DFT results

ωB97X-D3(BJ) run on ligand redistribution HfHI3(g) + SiH4(g) → HfH2I2(g) + SiH3I(g) finished: entropy change from separated reactants to the transition state on the singlet potential energy surface at 298 K and 1 bar = -154.1 J/(mol K), zero-point energy of the singlet transition state relative to the separated reactants = 9.9 kJ mol⁻¹
ωB97X-D3(BJ) run on gas-phase formation of Al(C2H5)2Br and C2H6 from Al(C2H5)3 and HBr by protonolysis finished: entropy change from separated reactants to the transition state on the singlet potential energy surface at 298 K and 1 bar = -147.1 J/(mol K), zero-point energy of the singlet transition state relative to the separated reactants = 4.0 kJ mol⁻¹